DFT results

Compound; System; Theory; Remark; Co 2p3/2 core-level binding energy relative to EF (calibrated against one experimental peak) [eV]
(111)-oriented CoSi₂ with a bare surface ending in the atomic planes Si, Co, Si; "surface Co atom (bonded to 7 Si, and to Si of the adsorbate; 0.6 Å below the adsorbate-free surface's top heavy atom) beside intact adsorbed Si(OEt)4, coverage 0.91 per nm²"; PBEsol ΔSCF on r2SCAN+rVV10 geometries; "its lab check passed, but had no case like this; its calibration, in a metal, may not carry over"; 778.88
bare Co(0001); "surface Co atom (bonded to 9 Co, and to 2 C of the adsorbate; 0.1 Å above the adsorbate-free surface's top heavy atom; one of 2 alike) beside reacted MgCp2 (split into C5H5Mg (on Co) and C5H5 (on Co)), coverage 1.19 per nm²"; RPBE ΔSCF on r2SCAN+rVV10 geometries; "its lab check passed, but had no case like this; its calibration, in a metal, may not carry over; other products may be lower; about the mean of a spin-split line"; 778.15